Simulation summary

Calculations on a shorted capacitor of tetragonal (P4mm) KNbO3 (001) between VN(001) electrodes (17 cation planes thick, ending in KO, rock-salt VN strained to fit the film, started as one domain, polarity named as it started) with LDA on r2SCAN+rVV10 geometries (remark: not checked against measurements; the film split into two opposed domains, so its polarization and field are only means; carriers spilled into the film in r2SCAN+rVV10, so barriers and fields reflect a pinned band edge, not the interface; rough, as the potential in the film isn't linear) yield an out-of-plane electric field in the film (negative if it opposes the polarization) of -0.1 MV/cm.